Calculated properties

1. tetragonal AlAg3Au4 [P4/mmm], neutral Al vacancy, 32-atom cell: r2SCAN average outward breathing displacement of the defect's nearest neighbours -0.050 Å, maximum host-atom displacement Δr_max 0.079 Å
2. triclinic ordered Ga0.7Al0.3 [P-1], neutral Ga on the Al site (next to 2 Al and 10 Ga), 30-atom cell: r2SCAN average outward breathing displacement of the defect's nearest neighbours 0.018 Å, maximum host-atom displacement Δr_max 0.054 Å